Simulation summary

HSE run on rhombohedral HgZnS2 [R3m, No. 160] finished: magnetic moment = 0.00 μB per atom
r²SCAN+rVV10 run on tetragonal Al2Te5 [I4/m, No. 87] finished: magnetic moment = 0.00 μB per atom
optB86b-vdW run on tetragonal lead tetrafluoride (PbF4) [I4/mmm, No. 139] finished: magnetic moment = 0.00 μB per atom
r²SCAN run on tetragonal HfPd5Al2 [I4/mmm, No. 139] finished: magnetic moment = 0.00 μB per atom
r²SCAN+U run on orthorhombic FeAlTiO5 [Cmc2_1, No. 36] finished: magnetic moment = 0.00 μB per atom
r²SCAN+rVV10 run on cubic LiMoOsIr [F-43m, No. 216] finished: magnetic moment = 0.00 μB per atom
r²SCAN+rVV10 run on HgZn3BeSe5 [P1] finished: magnetic moment = 0.00 μB per atom
HSE run on monoclinic Na2PdC4 [C2/m, No. 12] finished: magnetic moment = 0.00 μB per atom
r²SCAN run on orthorhombic CsPt9AgGeAs2 [Amm2, No. 38] finished: magnetic moment = 0.00 μB per atom
r²SCAN run on monoclinic Zr2CuGa3 [Cm, No. 8] finished: magnetic moment = 0.00 μB per atom
HSE run on hexagonal Ra4ZrTi2SnO12 [P6_3mc, No. 186] finished: magnetic moment = 0.00 μB per atom
r²SCAN run on rhombohedral HfSnO3 [R-3, No. 148] finished: magnetic moment = 0.00 μB per atom
r²SCAN run on rhombohedral LaScPd2Bi2 [R3m, No. 160] finished: magnetic moment = 0.00 μB per atom
r²SCAN run on tetragonal La3Rh2As2O4 [I4/mmm, No. 139] finished: magnetic moment = 0.00 μB per atom
r²SCAN+U run on monoclinic CaNiF5 [C2/c, No. 15] finished: magnetic moment = 0.00 μB per atom
r²SCANh run on LiBiO2 [C2/c] finished: magnetic moment = 0.00 μB per atom